Computed values

Task: estimate the r2SCAN result for CoCu2S4 (space group Imma).
Answer: average volume per atom 15.7 Å³ per atom

Task: estimate the MACE-MPA-0+D3(BJ) (machine-learned potential) result for ordered Si0.5Ge1.5N2O (space group P1, triclinic).
Answer: average volume per atom 13.4 Å³ per atom

Q: What does PET-OMat-S (machine-learned potential) give for TiAl (space group P4/nmm)?
A: The average volume per atom is 16.6 Å³ per atom.

Task: estimate the PBEsol result for ordered Zr0.5Ti0.5GeSi (space group F222, orthorhombic).
Answer: average volume per atom 15.8 Å³ per atom